First-principles data

Formula	Symmetry	Functional	Theoretical E_gap [eV]
Rb₃Mn₂I₈	R3̄m	HSE06	0.00
ZnInAlSe₄	I4̄	HSE06	2.55
Pt₂NiGe	Fmmm	HSE06	0.00
CsRbCa2P2	P4mm	HSE06	2.32